Simulation summary

r2SCAN+rVV10 gives monoclinic Tl2Mg3Br8 [C2/m] a formation energy of -1.44 eV atom⁻¹.
r2SCAN+rVV10 predicts that monoclinic La6Ge2SiTe3 [C2/m] has an ωp of 0.93 eV, a square root of the mean-square Fermi velocity of 3.61 ×10⁵ m/s, a figure of merit ρ0λ of 221 ×10⁻¹⁶ Ω m², a minimum plasma frequency of 0.79 eV, a maximum Drude plasma frequency of 1.00 eV and a best-axis ρλ of 197 ×10⁻¹⁶ Ω m².
DFT (r2SCAN) predicts that orthorhombic Ti6NbBi [Amm2] has a DOS at EF of 0.97 per eV per atom.
r2SCAN+rVV10 gives trigonal ordered Cs1.5K0.5MoS4 [P-3m1] a formation energy of -1.12 eV atom⁻¹.
r2SCAN+rVV10 predicts that Ba3Sb2O [Pbam] has a n(O 2p) per atom summed over filled states of 5.3 and a centroid of the occupied O 2p PDOS (E_VBM = 0) of -2.47 eV.
DFT (r2SCAN) predicts that orthorhombic CsTlZnF6 [Imma] has a ΔE(VB1–VB2) of 0.67 eV.
DFT (r2SCAN) predicts that tetragonal Sr2Pd3Zn4Al [P-4m2] has a theoretical density of 6.56 g/cm^3.
DFT (r2SCAN) gives monoclinic Ca4RhGe [C2/c] a DOS at EF of 0.48 per eV per atom.
DFT (r2SCAN) predicts that Ti6NiTe2 [P-62m] has a worst-axis ρ0λ of 136 ×10⁻¹⁶ Ω m².
hybrid DFT (HSE06) gives TiF3 [Cmmm] a calculated minimum direct energy gap of 2.43 eV.
DFT (r2SCAN) gives monoclinic K2SmTbO4 [P2/m] a m*_DOS (electrons) of 0.99 m_0, a Nc at 300 K of 2.5e+19 cm^-3, an E_CB2 − E_CB1 of 0.04 eV, a valence-band hole effective mass of 2.3 m_0, a hole DOS effective mass of 4.3 m_0 and a 300 K effective density of valence-band states NV of 2.3e+20 cm^-3.
DFT (r2SCAN) predicts that monoclinic AuZn2Ga8 [C2/m] has a principal component of the electric field gradient at the zinc site of 5.18 ×10²¹ V/m², a η of the EFG at Zn of 0.54, a magnitude of the Zn quadrupole coupling constant of 15.3 MHz and a highest zero-field quadrupole resonance frequency of the Zn nuclei of 4.36 MHz.